Calculated properties

| crystal | symmetry | case | functional | result |
|---|---|---|---|---|
| cubic lanthanum oxide | Ia-3, no. 206 | W interstitial defect | DD-RSH-CAM | nearest-neighbour distance dNN of W (neighbour: O), charge 0 2.33 Å |
| zirconium silicate | I4₁/amd, no. 141 | W atom occupying a Zr lattice site | DD-RSH-CAM | nearest-neighbour distance dNN of W (neighbour: O), charge +2 1.97 Å; displacement of W from the lattice site in charge state +2 0.00 Å; nearest-neighbour distance dNN of W (neighbour: O), charge +1 2.07 Å; displacement of W from the lattice site in charge state +1 0.00 Å; nearest-neighbour distance dNN of W (neighbour: O), charge 0 2.06 Å; displacement of W from the lattice site in charge state 0 0.19 Å |
| hafnium silicate | I4₁/amd, no. 141 | W atom occupying a Hf lattice site | HSE | nearest-neighbour distance dNN of W (neighbour: O), charge -1 2.10 Å; displacement of W from the lattice site in charge state -1 0.34 Å; nearest-neighbour distance dNN of W (neighbour: O), charge -4 2.09 Å; displacement of W from the lattice site in charge state -4 0.71 Å |